tetragonal Ba3SnTi2O9 (space group P4/mmm, #123), at a pressure of 4 GPa by AM05 => m_e* 0.63 m₀
monoclinic ordered ZnSnP1.5As0.5 (space group C2, #5), under biaxial strain of +1% in the (010) plane by PBEsol+U => m_e* 0.06 m₀
ordered In0.75Ga0.25Se0.75S0.25, 2D sheet, strained -0.75% along both in-plane axes by DFT-PBE => m_e* 0.19 m₀
orthorhombic silica (SiO2) (space group Fddd, #70), under uniaxial strain of +0.5% in the [100] direction by DFT-PBEsol => m_e* 0.52 m₀; vs lab value: SiO2 (amorphous): electron mass 0.5 m_e (film, tunnelling effective mass, thermally grown thin oxide, Fowler-Nordheim tunnelling)
rhombohedral AuLi5Cl6 (space group R3, #146), under uniaxial strain of +2.4% in the [0001] direction by DFT-PBE => m_e* 0.60 m₀
tetragonal Sc2AsPO8 (space group I-4m2, #119) by optB88-vdW (remark: doubtful) => m_e* 0.92 m₀
Cd3Sn3SSe5 (space group P3m1) by LAK => m_e* 0.82 m₀
monoclinic ZrGeSiO6 (space group P2, #3) by optB88-vdW => m_e* 0.78 m₀
MoO3 (space group Pna21), +2.25% shear strain between [001] and [010] by DFT (LDA) => m_e* 0.47 m₀
GaAlAs2 (space group P3m1), on the lattice of GaAlP2 by DFT-PBE => m_e* 0.30 m₀
calcite-type zinc carbonate by mBJ => m_e* 0.87 m₀
monoclinic ordered W0.5Mo0.5S0.5Se1.5 (space group Cm, #8) by DFT (LDA) (remark: doubtful) => m_e* 0.53 m₀
rhombohedral GaAlO3 (space group R3c, #161), at a pressure of 5 GPa by rev-vdW-DF2 => m_e* 0.33 m₀
cubic SrZrO3 (space group Pm-3m) by TASK => m_e* 0.53 m₀
pyrochlore indium germanate by DFT-PBE => m_e* 0.17 m₀
orthorhombic In5Al2PAs6 (space group Imm2, #44), under biaxial strain of -1% in the (001) plane by DFT-PBE => m_e* 0.03 m₀
Hf3Zr2O10 (space group I4/mmm) by DFT-r2SCAN => m_e* 1.05 m₀
monoclinic GeSi2O6 (space group C2, #5), under uniaxial strain of +2.4% in the [001] direction by DFT (LDA) => m_e* 0.60 m₀
monoclinic ordered Ga0.2Al0.8Sb (space group Cm, #8) by DFT-PBEsol => m_e* 0.19 m₀
monoclinic AsAl2BN4 (space group Pm, #6) by DFT-PBEsol => m_e* 1.10 m₀
Zn6S3SeTe2 (space group P3m1), -1.6% biaxial strain in the (0001) plane by DFT-PBE => m_e* 0.14 m₀
monoclinic ordered Ge1.5Si1.5N4 (space group Cc, #9), +3% equibiaxial strain in (010), other strain components zero by DFT-PBE => m_e* 0.32 m₀
orthorhombic ordered Zr0.75Hf0.25O2 (space group Amm2, #38), under uniaxial strain of -3% in the [100] direction by DFT-PBE => m_e* 0.88 m₀
monoclinic SnGeO3 (space group C2/m, #12) by vdW-DF-cx => m_e* 0.45 m₀